First-principles data

[SevenNet-0+D3(BJ) (machine-learned potential)] tetragonal HfZr2TiS8 (space group I-42m): formation energy = -1.47 eV/atom
[DFT-LDA] monoclinic Ag3Cu3Sn2 (space group Pm), +1.5% uniaxial strain parallel to [010]: lattice constant a = 4.896 Å, lattice constant b = 4.534 Å, lattice constant c = 5.628 Å, density = 9.994 g/cm³, mean distance to the nearest neighbour = 2.708 Å, shortest distance from Sn to its first shell of neighbours = 2.698 Å
[DFT (PBE)] rock-salt zirconium mononitride: density of states within about 0.2 eV of the Fermi level = 0.339 states/eV per atom, mean Fermi velocity = 10.04 10⁵ m/s
[DFT (PBEsol)] monoclinic ScInSi2O7 (space group C2): formation energy = -2.80 eV/atom
[DFT (PBE)] sperrylite (platinum diarsenide) (remark: without LO-TO splitting): highest zone-center phonon frequency = 273 cm-1
[DFT (PBEsol)] trigonal NbSiC2 (space group P3m1), P3m1-type order, 25% pairs of dissimilar atoms: volume = 12.1 Å³/atom
[DFT (PBE)] Hg5S2Se2Te (space group I-4m2): formation energy = -0.15 eV/atom
[HSE03] MoSSe, sheet: calculated band gap = 2.05 eV